Calculated properties

GGA-PBEsol gives YTiZr6Cu4 (I4mm) an elastic constant C33 of 144.9 GPa, an elastic constant C44 of 54.79 GPa, a Poisson's ratio (Hill average) of 0.317, a longitudinal speed of sound in a polycrystal of 4.909 km/s, a transverse speed of sound in a polycrystal of 2.540 km/s and an elastic Debye temperature of 318.8 K.

GGA-PBEsol gives orthorhombic Nb$_{2}$SbO$_{7}$F (No. 65) ((001)-plane biaxial strain: +3%) a volume of 12.7 Å³/atom.

r²SCAN gives orthorhombic dichromium carbide (Cr$_{2}$C) (No. 70) ((001)-plane biaxial strain: -4.5%) (remark: doubtful) an energy relative to the unstrained cell of 81.93 meV/atom.

mTASK gives Sc2PdRh (P4/mmm) (on the lattice of Sc2NiPd) a density of states within about 0.4 eV of the Fermi level of 0.417 states/eV per atom.

vdW-DF gives tetragonal LaGaH$_{4}$F$_{2}$ (No. 139) a hole mass (harmonic mean over directions) of 0.553 m_e.

r2SCAN-L predicts that trigonal ordered BaI$_{1.5}$Br$_{0.5}$ (No. 164) (remark: doubtful: the result may have an error that comes from the set-up or the analysis) has an electron effective mass of 0.49 m_e.

HSE06+D3(BJ) gives triclinic C$_{4}$H$_{5}$BrN$_{2}$O (No. 2) (under 4 GPa pressure) a calculated smallest direct gap of 4.517 eV.

vdW-DF-cx gives Re3Se4Te2 (P3m1) (at 3 GPa) a density of states within about 0.2 eV of the Fermi level of 0.925 states/eV per atom.

HSE predicts that Cu2ZrTe3 (Imm2) (at 2 GPa) has a volume of 28.2 Å³/atom.

GGA-PBEsol predicts that tetragonal Sr$_{2}$CoO$_{3}$Cl (No. 129) (FM ordering) has a magnetic moment of 0.35 μB/atom.

DFT-LDA gives monoclinic K$_{2}$PdHg$_{2}$Cl$_{8}$ (No. 12) ((100)-plane biaxial strain: -1.5%) (remark: doubtful: it relaxed to a cell whose proportions differ from the given one's by over 8%) an electron effective mass of 1.57 m_e.

rSCAN gives MgCoIrSn (F-43m) a formation energy of -0.25 eV/atom.